{"formula": "P-4m2 InAlP2 doped with 1.4×10²¹ cm⁻³ Cd (12.5% of the In sites)", "case": "atomically ordered alloy, neutral dopants on a regular lattice, r2SCAN cell of the dopant-free crystal, SOC off", "xc": "r2SCAN", "remark": "the same calculation in HSE06 missed its lab check", "calculated change in the gap between the host-like VBM and CBM on doping [eV]": -0.040}
{"formula": "Si-doped BP (F-43m, 6.7×10²⁰ cm⁻³, 1.56% of B sites substituted)", "case": "periodically doped with neutral impurities, r2SCAN cell parameters from before doping, excluding SOC", "xc": "r2SCAN", "remark": "the same calculation in HSE06 missed its lab check", "calculated change in the gap between the host-like VBM and CBM on doping [eV]": -0.046}
{"formula": "crystalline InGaZnO4 (R3m) at a substitutional Lu doping level of 1.4×10²¹/cm³ (Zn-site fraction 11.1%)", "case": "ordered uncharged dopants in a crystal with separate gallium and zinc layers, r2SCAN-optimized lattice of the undoped material, spin-orbit effects ignored", "xc": "TASK on r2SCAN geometries", "remark": "the same calculation in HSE06 missed its lab check", "calculated change in the gap between the host-like VBM and CBM on doping [eV]": 0.140}
{"formula": "Cu-doped CdTe (F-43m, 9.0×10²⁰ cm⁻³, 6.25% of Cd sites substituted)", "case": "periodic doping, neutral charge state, lattice vectors held at pristine r2SCAN+rVV10 values, SOC off", "xc": "LAK on r2SCAN geometries", "remark": "the same calculation in HSE06 missed its lab check", "calculated change in the gap between the host-like VBM and CBM on doping [eV]": -0.163}
{"formula": "F-43m phase of GaSb with C-for-Sb substitution at 6.25% of the Sb positions (doping level 1.1×10²¹ cm⁻³)", "case": "periodic doping, neutral charge state, lattice vectors held at pristine r2SCAN+rVV10 values, SOC off", "xc": "r2SCAN", "remark": "the same calculation in HSE06 missed its lab check", "calculated change in the gap between the host-like VBM and CBM on doping [eV]": -0.451}
{"formula": "S-doped InSb (F-43m, 9.0×10²⁰ cm⁻³, 6.25% of Sb sites substituted)", "case": "periodic doping, neutral charge state, lattice vectors held at pristine r2SCAN+rVV10 values, SOC off", "xc": "HSE06 on r2SCAN geometries", "remark": "this method missed its lab check", "calculated change in the gap between the host-like VBM and CBM on doping [eV]": -0.263}
{"formula": "tin-doped α-Ga2O3 (R-3c), 3.12% Ga-site substitution, 1.3×10²¹ cm⁻³", "case": "periodically doped with neutral impurities, r2SCAN cell parameters from before doping, excluding SOC", "xc": "HSE06 on r2SCAN geometries", "remark": "this method missed its lab check", "calculated change in the gap between the host-like VBM and CBM on doping [eV]": -0.192}
{"formula": "GaP (F-43m) with Te on 3.12% of the P sites (7.7×10²⁰ cm⁻³)", "case": "periodic array of neutral dopants, at the undoped r2SCAN lattice, no spin-orbit coupling", "xc": "HSE06 on r2SCAN geometries", "remark": "this method missed its lab check", "calculated change in the gap between the host-like VBM and CBM on doping [eV]": -0.069}
{"formula": "cubic SrTiO3 (Pm-3m) doped with W on 12.5% of the Ti sites (2.1×10²¹ cm⁻³)", "case": "periodically doped with neutral impurities, r2SCAN cell parameters from before doping, excluding SOC", "xc": "LAK on r2SCAN geometries", "remark": "the same calculation in HSE06 missed its lab check", "calculated change in the gap between the host-like VBM and CBM on doping [eV]": 0.064}
{"formula": "S-doped AlN (P63mc, 6.25% of N sites substituted, 3.0×10²¹ cm⁻³)", "case": "periodically doped with neutral impurities, r2SCAN cell parameters from before doping, excluding SOC", "xc": "LAK on r2SCAN geometries", "remark": "not checked against measurements; other states lie between the host-like edges", "calculated change in the gap between the host-like VBM and CBM on doping [eV]": 0.006}
{"formula": "ZnSe (F-43m) with Br on 1.56% of the Se sites (3.4×10²⁰ cm⁻³)", "case": "periodic array of neutral dopants, at the undoped r2SCAN lattice, no spin-orbit coupling", "xc": "r2SCAN", "remark": "the same calculation in HSE06 missed its lab check", "calculated change in the gap between the host-like VBM and CBM on doping [eV]": -0.014}